When indium gallium sulfide (InGaS2) [P6_3mc, No. 186] is calculated with TASK, the theoretical excess of the least direct gap over the band gap in TASK is 0.00 eV.
We ran Boltzmann equation in PET-MAD, on a structure that the potential relaxed and DFT didn't on yttrium platinum arsenide (YPtAs) [F-43m, No. 216] (temperature: 300) and found that its mean lattice thermal conductivity at 300 K by the Boltzmann equation in a learned potential is 1.39 W/(m K), its lattice thermal conductivity in its best direction at 300 K by the Boltzmann equation in a learned potential is 1.39 W/(m K), its lattice thermal conductivity in its worst direction at 300 K by the Boltzmann equation in a learned potential is 1.39 W/(m K), its ratio of the best direction's lattice thermal conductivity to the worst's at 300 K by the Boltzmann equation in a learned potential is 1.00, its mean lattice thermal conductivity with one isotope of each element at 300 K by the Boltzmann equation in a learned potential is 1.39 W/(m K) and its mean width of the phonons, as a share of their frequency, at 300 K by the Boltzmann equation in a learned potential is 5.90 %.
We ran DFT-r2SCAN on magnesium molybdenum oxide (MgMoO4) [F-43m, No. 216] and found that its formation energy is -2.42 eV/atom. When MgMoO4 (C2/m) is measured, the formation enthalpy is -329.9 kcal/mol, or -2.384 eV/atom (298 K).
We ran r2SCAN+DMFT at 600 K with a fixed double counting, paramagnetic on BaOs2B2 [I4/mmm] (double counting: fixed, kelvin: 600) and found that its paramagnet's gap by DMFT is 0.0 eV and its mass enhancement by DMFT is 1.14.
We ran DFT-r2SCAN on Zr2Rh5PtB [I4mm] and found that its formation energy is -0.92 eV/atom.
We ran linear response in r2SCAN on MgNbB4 [P6/mmm] (spin-orbit: if heavy) and found that its electron-phonon coupling λ is 0.64.
When mercury cadmium zinc sulfide (HgCdZn2S4) [I-42m, No. 121] is calculated with r2SCAN, without spin-orbit coupling, over all directions, the electron effective mass is 0.16 m_e.
When potassium lithium silicide (KLiSi2) [I4_1/acd, No. 142] (temperature: 300) is calculated with DFT-r2SCAN, the lattice thermal conductivity along c at 300 K by the Boltzmann equation in r2SCAN is 0.86 W/(m K).
When Si2Te3 [P1, No. 1] (temperature: 600, bands: hse06, carriers: electrons, doping: 19) is calculated with r2SCAN's bands fitted to HSE06's (with spin-orbit coupling), the band gap of the bands used, in HSE06 with spin-orbit coupling is 2.42 eV.
We ran DFT-HSE06 on cesium silver aluminum bromide (Cs2AgAlBr6) [Fm-3m, No. 225] and found that its formation energy is -1.39 eV/atom.
When K3IrB [P4/nmm] is calculated with DFT-r2SCAN, the bulk modulus is 17 GPa.
We ran DFT-PBEsol on TlPd2Fe6LaSb24 [P2, No. 3] and found that its volume is 22.4 Å³/atom.
We ran DFT-r2SCAN on titanium niobium molybdenum carbide (Ti3NbMoC5) [R3m, No. 160] and found that its magnetic moment is 0.00 μB/atom.
When molybdenum gallium silicide (MoGaSi) [Fdd2, No. 43] is calculated with DFT-r2SCAN, the density is 7.52 g/cm³, the energy above competing phases is 74 meV/atom, the cohesive energy is 4.64 eV/atom and the states at Fermi level is 0.51 per eV per atom.
When Be2BPN4 [I-4, No. 82] (temperature: 300) is calculated with Boltzmann equation in PET-MAD, on a structure that the potential relaxed and DFT didn't, the share of the lattice thermal conductivity that is tunnelling between modes at 300 K by the Boltzmann equation in a learned potential is 0.03 %, the share of the heat-carrying phonons' scattering that is by four-phonon collisions at 300 K by the Boltzmann equation in a learned potential is 1.7 %, the free path beyond which half of the heat is carried at 300 K by the Boltzmann equation in a learned potential is 210.0 nm, the lattice thermal conductivity along a at 300 K by the Boltzmann equation in a learned potential is 256.99 W/(m K), the lattice thermal conductivity along b at 300 K by the Boltzmann equation in a learned potential is 256.99 W/(m K) and the lattice thermal conductivity along c at 300 K by the Boltzmann equation in a learned potential is 263.94 W/(m K).
We ran r2SCAN+rVV10 on the (10-14) facet of cesium praseodymium sulfide (CsPrS2) [R-3m, No. 166] (remark: 4f levels left out) and found that its ionization potential is 4.55 eV.